Computed values

HSE06 on r2SCAN geometries run on amorphous oxide of In and Zn in the atomic ratio 5:1, In atom (bonded to 6 O; 2.73 Å from the defect) at interstitial H (charge +1; as a hydroxyl; nearest metals Zn at 2.4 Å, In at 2.6 Å, In at 2.7 Å, In at 2.8 Å and Zn at 2.8 Å) (remark: such values missed their lab check, which had only other elements; a learned potential made the glass) finished: ¹¹⁵In NQCC (C_Q) = -251 MHz
r2SCAN ΔSCF run on amorphous In-Zn oxide (In:Zn = 1:3), Zn atom (neighbours O at 1.88, 1.89 and 1.90 Å; nearest metal Zn at 2.74 Å; 2.22 Å from the defect) at an O vacancy (charge +2; the missing O was bonded to 1 In and 3 Zn; nearest metals Zn at 2.2 Å, Zn at 2.2 Å, In at 2.6 Å, Zn at 2.6 Å and Zn at 3.5 Å) (remark: not checked against measurements; a learned potential made the glass; without the cell's charged background, about 0.2 eV higher per unit of positive charge) finished: Zn 2p core-level shift (CLS) from the mean Zn binding energy in the pristine film = 0.76 eV
LAK on r2SCAN geometries run on amorphous oxide of In and Zn in the atomic ratio 1:5, Zn atom (bonded to 4 O; to 5 O without the defect; 2.28 Å from the defect) at interstitial H (charge +1; as a hydroxyl; nearest metals Zn at 2.3 Å, Zn at 2.4 Å, Zn at 2.8 Å, Zn at 2.8 Å and Zn at 2.8 Å) (remark: such values missed their lab check; a learned potential made the glass) finished: C_Q(⁶⁷Zn) = 27.4 MHz
harmonic transition-state theory on r2SCAN+rVV10//rev-vdW-DF2 run on the reaction AlCpCl* → AlCl* + (Cp)* on Al/Rh-terminated RhAl(110) (remark: the same calculation in rev-vdW-DF2 missed its lab check on barriers; an adsorbate's ring lies on the surface, and has nearly left its metal) finished: log10 of the forward rate coefficient in s⁻¹ at 200 °C = 9.6, log10 of the forward rate coefficient in s⁻¹ at 300 °C = 10.3, log10 of the forward rate coefficient in s⁻¹ at 400 °C = 10.8
rev-vdW-DF2 run on the reaction Si2Cl6* → 2 SiCl3* on Ni/Si-terminated NiSi(111) precovered with 1.9 Me-amd per nm², 1.54 nm² cell, Me-amd: N,N'-dimethylacetamidinate (remark: this method missed its lab check on clean surfaces' barriers; the search may have missed a lower arrangement of the layer; only an estimate, as no saddle converged; the clean surface's cell may differ in width; the clean surface's value is doubtful) finished: transition-state destabilization relative to the clean surface, both energies referenced to the gas (positive = less stable) = -0.15 eV
transition-state theory on RPBE//r2SCAN+rVV10 run on Cl/Ge(001)-(2×1), reaction GeCl2(g) + Cl* → GeCl3* (insertion in a surface bond) at a surface Ge atom, cell cross-section 2.56 nm² parallel to the surface (remark: not checked against measurements) finished: common logarithm of the barrier-crossing frequency per free site, in s⁻¹, from the gas at 1 Torr and 300 °C = -9.7, common logarithm of the barrier-crossing frequency per free site, in s⁻¹, from the gas at 1 Torr and 400 °C = -8.1, common logarithm of the barrier-crossing frequency per free site, in s⁻¹, from the gas at 1 Torr and 500 °C = -6.9
ωB97X-D3(BJ) run on gas-phase ligand exchange Ni(acac)2 + Al(CH3)3 → Ni(acac)(CH3) + Al(acac)(CH3)2, acac: acetylacetonate finished: length of the newly formed Ni–C bond in the first product = 1.94 angstrom, first-product Mayer bond order for the newly created Ni–C bond = 1.05, Ni Hirshfeld charge (first product) = 0.38 e, r_Al–O (new bond in product 2) = 1.85 angstrom, second-product Mayer bond order for the newly created Al–O bond = 1.34, Hirshfeld charge on Al in the second product = 0.50 e
r2SCAN+rVV10 run on hydroxylated MgO(111), with 13.1 bridging OH per nm², Hf atom (bonded to 4 N, and to O of the surface) of intact adsorbed Hf(NMe2)4, coverage 1.09 per nm² finished: distance from Hf to its nearest bonded N neighbour = 2.07 angstrom, largest bonded Hf–N distance = 2.10 angstrom, Hf(adsorbate)-O(surface) bond distance = 2.37 angstrom, vertical distance above the highest heavy atom of the adsorbate-free surface = 2.8 angstrom
one-shot HSE06 on r2SCAN+rVV10 orbitals and geometries run on isolated slab with 8 metal-atom layers built from bulk P21/c Hf0.5Zr0.5O2 in the (011) orientation, hafnium planes alternating with zirconium planes, each surface having 1 oxygen atom(s) per 38 Å² cell replaced with 2 chlorine atoms apiece (remark: not checked against measurements) finished: γ_surf (mean of both faces, relative to the crystal and free HCl and H2O at 0 K) = 0.42 J/m2, total energy referenced to the monoclinic (P21/c) bulk crystal and isolated HCl and H2O at T = 0 K = 122.9 meV per cation, reaction energy relative to the bare film per O replaced by 2 Cl, consuming HCl and releasing H2O (negative if favorable) = -2.646 eV, Δ(E_vac − E_VBM) relative to the bare film (bulk VBM, mean of the two faces) = 2.44 eV
harmonic transition-state theory on optB88-vdW//rev-vdW-DF2 run on reaction Ni(CH2CHCH2)(Cp)* → Ni(cyclo[CCHCHCHCH])(CH2CHCH2)* + H* on Al-terminated Ni2Al3(10-11) (remark: the same calculation in rev-vdW-DF2 missed its lab check on barriers; an adsorbate's ring lies on the surface, and has nearly left its metal; the path may rise further; only an estimate, as no saddle converged) finished: log₁₀(k_−1/s⁻¹), reverse step, per site with θ = 1 for each reacting adsorbate, T = 300 °C = -11.6
r2SCAN run on Si at the fcc Al Σ13(510)[001] STGB, number of solute atoms per unit GB area = 0.82 nm⁻² (remark: this method missed its lab check) finished: strongest-binding-site segregation energy, relative to the most stable site in bulk Al (negative if bound) = -0.44 eV
rev-vdW-DF2 run on N2O* dissociation to N2* and O* on the Mo(110) surface with 2.3 preadsorbed EtCp ligands per nm², 1.75 nm² of surface per periodic cell (remark: this method missed its lab check on clean surfaces' barriers) finished: E_TS − E(separately adsorbed products) = 2.80 eV, E_TS relative to the gas-phase reactant = -3.12 eV
binary-encounter-Bethe (BEB) theory on G0W0 levels//ωB97X-D3(BJ) run on gaseous Hf(OH), name: hydroxohafnium (remark: not checked against measurements) finished: k_ion (Maxwellian electrons, k_BT = 2 eV) = 2.5e-15 m³/s, k_ion (Maxwellian electrons, k_BT = 3 eV) = 1e-14 m³/s, k_ion (Maxwellian electrons, k_BT = 5 eV) = 3.5e-14 m³/s, k_ion (Maxwellian electrons, k_BT = 10 eV) = 1.1e-13 m³/s
LAK on r2SCAN geometries run on a-Ga2O3, O atom (bonded to 3 Ga; 3.43 Å from the defect) at an O vacancy (charge 0; the missing O was bonded to 3 Ga; nearest metals Ga at 1.4 Å, Ga at 1.5 Å, Ga at 2.8 Å, Ga at 3.2 Å and Ga at 3.3 Å) (remark: such values missed their lab check; a learned potential made the glass) finished: oxygen-17 quadrupolar coupling C_Q = 5.27 MHz
TASK on r2SCAN+rVV10 geometries run on heavily Cl-doped γ-InSe (R3m), [Cl] = 3.4×10²⁰ cm⁻³ (2% of Se sites), bulk layered solid, neutral supercell doping, In-bonded site (3 neighbors) in the +z half of its layer, frozen undoped r2SCAN+rVV10 lattice, scalar-relativistic (no SOC) (remark: not checked against measurements; the sampled k-points may miss some valleys) finished: Fermi energy measured from the bottom of the conduction band in the dopant-free host with as many added electrons and a uniform neutralizing background = 0.628 eV
r2SCAN+rVV10//rev-vdW-DF2 run on reaction Zr(CH3)2(Cp)* → Zr(CH3)2* + (Cp)* on Si-terminated ZrSi2(021) (axes c < a < b) (remark: this method puts whole depositions too far uphill) finished: reaction energy relative to isolated adsorbed species, without coadsorbate interactions = 0.88 eV
RPBE run on CoAl in Pm-3m, in shear on (110) along [1-11], other stresses relaxed (remark: the same calculation in r2SCAN missed its lab check) finished: theoretical strength in shear τ_th (first local maximum of the Cauchy stress) = 12.4 GPa
HSE06 run on O-vacancy–2H complex near the interface of an Al2O3 overlayer on Ge(001), 0.4 Å into amorphous Al2O3 from interface 1, the upper Ge(001) face against Al2O3 (remark: one site in one model; includes a wider rearrangement of the stack; its rebonding leaves an atom further out short of a bond; not checked against measurements) finished: E_b relative to 2 isolated H atoms (E_b > 0 if bound), E_F at the valence band maximum of Ge = 5.78 eV
LDA on r2SCAN+rVV10 geometries run on TiN/o-Hf0.5Zr0.5O2/TiN stack in short circuit ((001)-oriented Pca2_1 film, Ti-terminated (111) electrodes), ordered-alloy film of 8 cation layers, rocksalt TiN strained to the film lattice, monodomain with sharp interfaces, P relative to cubic fluorite, 1/2 F added per outermost cation at the top interface, P directed away from the top electrode (remark: not checked against measurements) finished: E_z in the film (+z along the out-of-plane polarization) = -1.4 MV/cm
HSE06 on r2SCAN geometries run on Ti-doped GaN (P63mc, 2.78% of Ga sites substituted, 1.2×10²¹ cm⁻³), neutral dopants repeated periodically, r2SCAN lattice constants of the undoped host, site symmetry m (C_s), SOC neglected (remark: not checked against measurements; another form is close in energy, and other methods may prefer it) finished: calculated majority-channel Ti d gap-level centroid, E − E_VBM = 2.49 eV, calculated E_min(Ti d, majority spin, gap) − E_VBM = 2.45 eV, calculated upper edge of the majority-spin titanium d level in the band gap above the valence-band maximum = 2.55 eV, occupancy of the majority-spin in-gap Ti d level = 100 %, Ti character of the majority spin in-gap Ti d level = 82 %
LC-ωPBE-D3(BJ)/SMD//B3LYP-D4 with no outer waters run on the aqueous equilibrium [Zr(OH)4(H2O)2] + C5H9NO4 ⇌ [Zr(C5H8NO4)(OH)3(H2O)] + 2 H2O, ligand, in any protonation state: L-glutamate (remark: not checked against measurements, and ωB97M-V/SMD's mean absolute error on binding constants is 9.3 log units) finished: base-10 logarithm of the equilibrium constant at 25 °C = 9.7
HSE06 on r2SCAN geometries run on amorphous In-Ga oxide (In:Ga = 1:2), Ga atom (bonded to 4 O; 2.51 Å from the defect) at an O vacancy (charge +2; the missing O was bonded to 3 Ga; nearest metals Ga at 2.1 Å, Ga at 2.4 Å, Ga at 2.5 Å, In at 3.2 Å and Ga at 3.3 Å) (remark: such values missed their lab check; a learned potential made the glass; the sign means little, as η is near 1) finished: C_Q(⁷¹Ga) = 8.5 MHz
transition-state theory on ωB97M-V//r2SCAN+rVV10 run on β-Si3N4(0001) with 6.0 NH2 and 6.0 NH per nm², etch step (*N)2(*NH)SiF + HF(g) → (*N)2SiF2···*NH2 (HF adding across the Si-N back bond (to *NH)), 1.50 nm² cell (remark: r2SCAN+rVV10 missed its lab check on barriers) finished: log10 of the gas-surface reaction rate per open site in s⁻¹ at 1 Torr and 250 °C, gas phase as the initial state = -5.0, log10 of the gas-surface reaction rate per open site in s⁻¹ at 1 Torr and 600 °C, gas phase as the initial state = -2.1, log10 k_ads→TS (s⁻¹) at 25 °C, adsorbed state as reactant = -11.3, log10 k_ads→TS (s⁻¹) at 250 °C, adsorbed state as reactant = -1.1, log10 k_ads→TS (s⁻¹) at 600 °C, adsorbed state as reactant = 4.4
LDA run on CuInP2S6-type monolayer of AgBiP2Se6 at the transition state of uniform reversal with its dipole like the polar form's, up-polarized, external out-of-plane field D/ε0, positive upward, fixed geometry (remark: not checked against measurements) finished: energy relative to its polar form at 2 V/nm = 77.87 meV per 10-atom cell
PBEsol ΔSCF on r2SCAN geometries run on 4H-silicon carbide, defect pair of a silicon-on-carbon antisite and oxygen in an interstitial position, 4H polytype, charge 0, on the C site with 4 Si at 1.89 Å, atom: Si with 1 O at 1.61 Å and 3 Si at 2.11 to 2.14 Å, part of the defect (remark: such values missed their lab check; the frozen core may make Si's shifts 10 to 20% too large) finished: Si 2p XPS chemical shift vs. the mean of all silicon sites in the defect-free crystal = -2.05 eV
LAK on r2SCAN geometries run on amorphous InGaZnO_x (In/Ga/Zn molar ratio 5/1/6), Zn atom (bonded to 4 O at 1.93 to 2.03 Å), quenched, defect-free, sample ID 7 (remark: such values missed their lab check; a learned potential made the glass) finished: C_Q(⁶⁷Zn) = 22.7 MHz
HSE06 run on wurtzite gallium nitride, defect pair of substitutional iron on the gallium site and substitutional phosphorus on the nitrogen site, charge +1, spin 2, about C3v symmetry, nucleus: Ga with 4 N at 1.94 to 1.96 Å, 3.24 Å from the atom with the most spin, mean of 6 alike (remark: may be spin-contaminated) finished: ⁶⁹Ga nuclear quadrupole coupling eQV_zz/h = -6.03 MHz, η_Q = 0.82, net spin within the atom's Voronoi cell = 0.010 electrons, spin-up minus spin-down s occupation in the atom's PAW sphere = 0.002 electrons, integrated p spin density inside the atomic PAW sphere = 0.006 electrons, d contribution to the site's PAW-sphere spin magnetisation = 0.004 electrons
ωB97M-V//ωB97X-D3(BJ) run on pre-reaction complex of the gas-phase protonolysis Ta(N(CH3)2)5 + CH3OH → Ta(N(CH3)2)4(CH3O) + HN(CH3)2, multiplicity = 1 (remark: not checked against measurements) finished: 298 K enthalpy referenced to the isolated reactants = -36.5 kJ mol⁻¹
HISS run on α-quartz SiO2 in P3221, C on Si's site next to a vacancy of O, net spin 1 μB at charge +1 and 0 μB at charge 0, in a metastable form at charge +1 (remark: one charge is never the lowest (negative U); such values missed their lab check) finished: vertical PL energy, conduction band electron captured by the defect at q = +1 = 1.72 eV, vertical optical transition energy for electron ionization at q = 0 = 8.74 eV, vertical photoluminescence energy for hole capture at charge 0 = 0.23 eV, vertical photoionization energy for hole emission from charge state +1 = 7.26 eV
optB88-vdW//rev-vdW-DF2 run on reaction Ru(Me-amd)2(CO)2* → Ru(Me-amd)2(CO)* + CO* on Ru(10-15) precovered with 10.6 B per nm², 1.69 nm² cell, Me-amd: N,N'-dimethylacetamidinate (remark: the same calculation in rev-vdW-DF2 missed its lab check on clean surfaces' barriers; the barrier may be far too high, as the path may not begin at the reactant's lowest pose; the saddle has no imaginary mode on a rigid slab; the surface itself rearranges; the search may have missed a lower arrangement of the layer) finished: E_TS relative to the gas-phase reactant = -2.92 eV
r2SCAN run on amorphous InGaZnO_x (In/Ga/Zn molar ratio 3/1/1), O atom (bonded to 2 In and 1 Zn; 3.42 Å from the defect) at interstitial H (charge -1; as a hydroxyl; nearest metals Zn at 2.6 Å, In at 2.9 Å, In at 2.9 Å, Ga at 3.0 Å and In at 3.1 Å) (remark: such values missed their lab check; a learned potential made the glass; it may ionize in a larger cell; metals trap two of the electrons, and in HSE06 such forms are almost never as stable as charge +1) finished: oxygen-17 quadrupolar coupling C_Q = 5.63 MHz, asymmetry parameter η of the electric field gradient tensor = 0.34
ωB97M-V/SMD//B3LYP-D4 run on the aqueous oxidation of the Ge-Ge bond of GeH(GeH3)(OH)-GeH3 (a cluster model of germanium) by H2O2 with NH3, 3 further explicit waters, etchant at 1 mol/L, its parts already together, one-step oxidation (remark: this method missed its lab check; ωB97M-V's barriers for Ge and SiGe are far above those from measured etch rates) finished: gas-phase electronic energy component of the Gibbs free energy of activation at 25 °C = 45.5 kJ mol⁻¹, continuum solvation contribution to the Gibbs energy of activation at 25 °C = 2.6 kJ mol⁻¹, zero-point vibrational energy (ZPVE) contribution to the Gibbs energy of activation at 25 °C = 6.5 kJ mol⁻¹, thermal correction to ΔH‡ at 25 °C (ZPE not included) = -1.2 kJ mol⁻¹, entropic component of the activation free energy (−TΔS, 25 °C) = 60.2 kJ mol⁻¹